Compound  Case  Functional  Remark  ν̃_harm [cm^-1]  Harmonic wavenumber after deuteration (H → D) [cm^-1]
α-cristobalite SiO<sub>2</sub>(101) surface with 4.9 single silanol groups per nm²  band of the symmetric Mo-Cl stretch of Cl bonded to Mo (one mode per cell) at the reacting site after the step O-MoCl4* + N2H4 → O-MoCl3(NHNH2)* + HCl (earlier: MoCl5 binds at O-H and loses Cl as HCl), in-plane cell area of 1.6 nm²  r²SCAN+rVV10  such values missed their lab check in r2SCAN+rVV10; the product may have lower forms; less sure, as it couples to atoms that were held  378  376